Simulation summary

[r²SCAN] tetragonal Zr3GeO8 [I-42m], Cu_Zr (4-fold site), 1/12 substitution (remark: doubtful: the cell isn't fully relaxed): substitution energy E_sub = 12.08 eV
[PBEsol] VMo4 [C2/m]: DOS within ~0.2 eV of EF = 0.534 states/eV per atom
[PBEsol] tetragonal Ag2CuAl [P4mm]: C13 = 117.7 GPa, C33 = 133.4 GPa, C44 = 74.11 GPa, Poisson's ratio νH in the Hill approximation = 0.364, longitudinal acoustic velocity (polycrystalline average) = 4.510 km s⁻¹, transverse wave speed cT in a polycrystalline solid = 2.082 km s⁻¹
[r²SCAN] monoclinic Sc2InN3 [C2/c]: closest atom–atom distance = 2.214 Å
[r²SCAN] trigonal AsP [P3m1], isolated sheet, thickness of 4 layers (remark: doubtful: the smearing may have much effect on the result): conduction band minimum below the vacuum level = 5.39 eV
[r²SCAN] Rh3Pt7, slab cut parallel to the (100) plane, around 14 Å thick, {110} surface in the parent cubic setting, substitutional Pd on the outermost Pt sites: DOS within ~0.2 eV of EF = 1.809 states/eV per atom
[PBEsol] orthorhombic NdPdGe2 [Cmcm] (remark: doubtful: the run may have ended in a false, metastable or unconverged electronic or spin state): DOS within ~0.4 eV of EF = 2.023 states/eV per atom, spin polarization P close to the Fermi level = 78.62 %
[HLE16] monoclinic Ba2SiO4 [P21/m], (010) face, film 11.4 angstroms in thickness: conduction band minimum below the vacuum level = 1.84 eV
[PBEsol] tetragonal MgLaY [I4mm], (100) face, film 7.5 angstroms in thickness: E_surf = 0.94 J m⁻²
[HISS] orthorhombic K4H3Cl [Cmmm], S_Cl, 1/8 substitution: calculated largest eigenvalue gap in the neighborhood of the Fermi level = 3.361 eV, calculated energy of the lowest unoccupied state relative to the highest occupied state = 1.758 eV, net spin magnetic moment per cell = 1 μB, maximum atom-resolved spin moment = 0.830 μB
[PET-OMAD-S (machine-learned potential)] Ag13In2 [P-1]: G_VRH = 33.25 GPa, Young's modulus (Voigt–Reuss–Hill average) = 90.19 GPa, Poisson's ratio νH in the Hill approximation = 0.356, longitudinal acoustic velocity (polycrystalline average) = 3.769 km s⁻¹, transverse wave speed cT in a polycrystalline solid = 1.780 km s⁻¹, ΘD (elastic) = 231.0 K
[HSE06] CdHg2Zn3Te6 [Cm], neutral Hg interstitial, 36-atom cell: calculated largest eigenvalue gap in the neighborhood of the Fermi level = 0.777 eV, calculated energy of the lowest unoccupied state relative to the highest occupied state = 0.777 eV
[r²SCAN] Fe5Ni3B4 [Amm2], neutral Fe vacancy (site 4 of 4), 36-atom cell: average outward movement of the atoms coordinating the defect site = -0.046 Å, displacement d_max of the most displaced host atom = 0.173 Å
[HSE06] MgCd2S2Se [Imm2], (100) surface, 10.4 Å film: E_surf = 0.44 J m⁻²
[LDA] RuB2 [Pmmn], (110) surface, 7.3 Å film: DOS within ~0.2 eV of EF = 0.353 states/eV per atom
[GAM] tetragonal Hf2AgCu [P4mm]: DOS within ~0.2 eV of EF = 0.544 states/eV per atom, mean Fermi speed = 4.295 10⁵ m/s
[rev-vdW-DF2] BaSrAl2 [Cmcm]: DOS within ~0.2 eV of EF = 0.666 states/eV per atom
[r²SCAN] rhombohedral CaBi2RuO6 [R3], Pb_Bi (site 1 of 2), 1/6 substitution: unit-cell parameter a = 5.823 Å, unit-cell edge length c = 14.31 Å, average distance from the dopant site to its 6 nearest neighbors = 2.561 Å, volume change per atom = -0.149 %
[WC] orthorhombic Mg2La3Pt2AuIn [Amm2], Mg_In^{×}, 36-atom simulation cell, with respect to the elemental phases (remark: doubtful: it includes the strain energy of another functional's geometry): defect formation energy = 0.32 eV
[HSE06] trigonal NaAg2TlSe2 [P-3m1], As_Se, 1/18 substitution: calculated largest eigenvalue gap in the neighborhood of the Fermi level = 0.773 eV, calculated energy of the lowest unoccupied state relative to the highest occupied state = 0.000 eV
[HISS] trigonal ScPd2AgGa2 [P-3m1], (10-10) face, film 7.6 angstroms in thickness: calculated E_gap = 0.00 eV
[HSE06] triclinic Na2Ge3P3 [P-1]: calculated largest eigenvalue gap in the neighborhood of the Fermi level = 1.762 eV, calculated energy of the lowest unoccupied state relative to the highest occupied state = 1.762 eV
[r²SCAN] K2NbRuO6 [Fm-3m]: DOS within ~0.4 eV of EF = 0.498 states/eV per atom
[PBEsol] monoclinic Rb2AgCl7 [C2/m], (010) face, film 6.9 angstroms in thickness: E_surf = 0.12 J m⁻²